Computed values

- monoclinic BiSbTe₃ [P2/m], phosphorus in an interstitial position, ordered alloy: DD-RSH-CAM distance between P and its nearest neighbor Te in the +3 charge state 2.52 Å, distance between P and its nearest neighbor Te in the -1 charge state 2.47 Å